Simulation summary

Calculations on C6H10N8O12Sr (space group No. 15) with r²SCAN+rVV10 yield an energy per unit area required to peel a layer from the bulk of 46.9 meV/Å², an exfoliation energy E_exf of 65 meV atom⁻¹, an E_exf (unrelaxed layer) of 61.6 meV/Å² and an ionisation energy of the monolayer of 8.21 eV. With r²SCAN+U, we obtain for the (201) surface plane of Zr2MoO6 (space group No. 2) (outermost layer Zr2MoO6, subsurface Zr2MoO6) a local magnetic moment of the topmost Mo atoms of 0.49 Bohr magnetons. Calculations on an aluminum vacancy in Al2SbAs (space group No. 115) with r²SCAN+rVV10 with HSE06 band edges (remark: further charges may be stable) yield a (+/0) charge transition level above the VBM of 0.12 eV, a (+/0) charge transition level below the CBM of 1.21 eV, a (0/-) charge transition level above the VBM of 0.36 eV, a (0/-) charge transition level below the CBM of 0.97 eV, a (-/2-) charge transition level above the VBM of 0.98 eV and a (-/2-) charge transition level below the CBM of 0.35 eV. With r²SCAN on a learned potential's paths, we obtain for interstitial lanthanum diffusion in La3Ag2Sn (space group No. 65) (path: the easiest) an activation energy for migration of 0.58 eV. Calculations on a random alloy of LaCo0.75Ru0.25Si (space group P4/nmm) with r²SCAN+rVV10 yield a ΔH_mix of 8.2 meV atom⁻¹, a regular-solution interaction parameter of 0.131 eV per shared site, a ρ_calc of 6.54 g/cc and a deviation from Vegard's law, (V − V_Vegard)/V_Vegard of -0.4 %. Calculations on the (110) surface plane of Ti3P (space group No. 86) (outermost layer 2 Ti, subsurface TiP) with r2SCAN yield a direction-averaged surface stress (tensile positive) of 0.4 N/m. Calculations on the (101) surface plane of Zr4Co4Ge7 (space group No. 139) (outermost layer Zr2Ge2, subsurface 2 Co) with r2SCAN yield an E_vac − EF of 3.89 eV. Calculations on an oxygen dopant on a fluorine site in Li3AlF6 (space group No. 33) (4a site at (0.01, 0.41, 0.66)) with r²SCAN with HSE06 band edges yield a (+/0) charge transition level above the VBM of 2.01 eV, a (+/0) charge transition level below the CBM of 8.69 eV, a (0/-) charge transition level above the VBM of 4.49 eV and a (0/-) charge transition level below the CBM of 6.20 eV. Calculations on an yttrium vacancy in RbYS2 (space group No. 166) (Δμ at the growth limit of lowest defect ΔHf) with r²SCAN+rVV10 with HSE06 band edges (remark: further charges may be stable) yield an E_form at the VBM (q = -3) of 7.87 eV. With r2SCAN, we obtain for a neutral rhodium vacancy in Er4Rh7Ge6 (space group No. 229) (under rhodium-rich conditions, 12d position at fractional coordinates 0.25, 0, 0.5) an E_form of 2.16 eV. Calculations on the (001) surface plane of Ta5Te2 (space group No. 139) (outermost layer Te, subsurface Ta) with r²SCAN+rVV10 yield a vertical relaxation of surface tellurium (negative towards the centre of the slab) of 0.00 Å. With r2SCAN, we obtain for the (100) surface plane of Ca3In2P4 (space group No. 58) (outermost layer half a plane of Ca, subsurface In, from the bulk band edges) an E_vac − E_VBM of 3.61 eV. Calculations on the (010) surface plane of Ca5Si2O8(CO3) (space group No. 14) (outermost layer half a plane of Ca4O2, subsurface CaO2, CaO4, O2C, SiO, Ca2Si2O2, SiO, O2C, CaO4, CaO2, Ca4O2 and CaO2, from the bulk band edges) with r2SCAN yield an E_vac − E_VBM of 5.07 eV. Calculations on the copper interstitial in corundum (Al2O3) with r2SCAN (remark: the host may rearrange around Cu_i(-1)) yield a metastable (0/-) charge transition level above the VBM of 5.92 eV. Calculations on the (010) surface plane of GaAl4Sb5 (space group No. 44) (outermost layer AlSb, subsurface AlSb and GaSb, from the bulk band edges) with HSE06 yield an E_vac − E_CBM of 3.52 eV. Calculations on a disordered solid solution of YMn0.25V0.75O3 (space group No. 62) with r²SCAN+U yield a formation energy per atom of -3.22 eV per atom.